Simulation summary

TiCu2Ir (Pmm2) | r²SCAN | resistivity ρ at 300 K: 28.5 μΩ cm
Sn2SiGe3 (Cm) | r2SCAN+SOC | formation enthalpy: 0.06 eV/atom
Ti4Ag (I4/mmm) | PBEsol | formation enthalpy: -0.02 eV/atom
PdPtGe (F-43m) | PET-OMat-S (machine-learned potential) | lowest Γ-point phonon frequency excluding acoustic modes (imaginary reported as negative): 143.8 1/cm
TaCo (Cmcm) | BEEF-vdW | formation enthalpy: -0.21 eV/atom
MgScTi (P4/nmm) | PBEsol | average DOS within approximately ±0.2 eV of the Fermi level: 1.205 states/eV per atom | Hill-averaged shear modulus GH: 32.99 GPa | VRH Young's modulus: 83.89 GPa | C11: 119.6 GPa | C12: 11.75 GPa | C13: 50.29 GPa
RbKAuP (P2_1/m) | PBEsol+D3(BJ) | formation enthalpy: -0.49 eV/atom
Cs2Li2SSe (P4mm) | WC | reciprocal of the direction-averaged inverse hole effective mass: 1.015 mₑ